Computed values

Formula & Space group & System & Functional & E$_g$ (PBE0, α = 10%) [eV] \\
\hline
La$_3$YTe$_6$ & R$\bar{3}$c & share: 10 & PBE0 with 10% exact exchange & 1.36 \\